Computed values

harmonic transition-state theory on r²SCAN+rVV10//rev-vdW-DF2 gives the reaction CHC(CF3)O* + O* → CC(CF3)O* + OH* on Rh(100) (remark: the same calculation in rev-vdW-DF2 missed its lab check on barriers) a common logarithm of the rate constant of the forward reaction in s⁻¹ per site, at 200 °C and unit coverages of 3.6, a common logarithm of the rate constant of the forward reaction in s⁻¹ per site, at 300 °C and unit coverages of 5.2, a common logarithm of the rate constant of the forward reaction in s⁻¹ per site, at 400 °C and unit coverages of 6.3 and a log10 of the reverse rate constant in s⁻¹ at 300 °C, per site at unit coverages of 7.1.
PBEsol on HSE06 geometries gives a complex of titanium at the magnesium position and an oxygen vacancy (Ti_Mg–V_O) in Mg1 O1 (charge +1, spin 1/2, about C2v symmetry, nucleus: O with 1 Ti at 2.01 Å and 5 Mg at 2.14 to 2.22 Å, 2.01 Å from the atom with the most spin, mean of 2 alike) a ¹⁷O isotropic hyperfine coupling constant of 2.58 MHz, a uniaxial hyperfine constant b of the oxygen-17 nucleus (A∥ = a + 2b) of -0.56 MHz, a ¹⁷O quadrupole coupling constant of -0.46 MHz and an atomic spin population (Voronoi partitioning) of -0.006 electrons.
r²SCAN gives Mg on Ga's site next to Zn on Ga's site in wurtzite GaN (P63mc) (in its lowest form at each charge) (remark: not checked against measurements) a V_rel (q = 0) of 3.9 Å^3, a strain derivative of the formation energy in charge state 0 under tensile biaxial strain in the (001) plane of -54 meV/%, a strain derivative of the defect formation energy for uniaxial stress along [100] (tensile strain positive), charge state 0, minimum over defect orientations of -24 meV/% and a highest slope of formation energy vs. tensile strain among defect orientations, uniaxial stress along [100], charge 0 of -6 meV/%.
r²SCAN predicts that vanadium at the boron position in cubic BN has a V local moment for q = -1 (PAW sphere) of 2.26 μB.